With transition-state theory on rev-vdW-DF2//r²SCAN+rVV10, we obtain for the reaction O-H* + Ru(tmm)(CO)3 → O-Ru(CO)3(tmm·H)* (Ru(tmm)(CO)3 = tricarbonyl(trimethylenemethane)ruthenium) at a full inhibitor layer of pivalic acid (bound by tBuCOOH + OH* → C5H9O2* + H2O; 0.7 per nm²) on methylated amorphous SiO2 (a model of SiOCH), with 2.8 Si-CH3 and 1.4 OH per nm² (1.45 nm² cell, gas at 10 Pa) (remark: not checked against measurements; one patch of a glass that a learned potential made; the slab may have a lower form; with estimated vibrations) a k_B T² d ln k/dT for the reaction from the adsorbed state at 250 °C of 1.42 eV, a log10 k_fwd (k_fwd in s⁻¹, adsorbed reactant) at 250 °C of -0.6, a log10 of the backward rate constant (s⁻¹) at 250 °C of 4.4 and a log10 of the site-normalised forward rate (s⁻¹) at 250 °C, reverse step neglected of -10.3.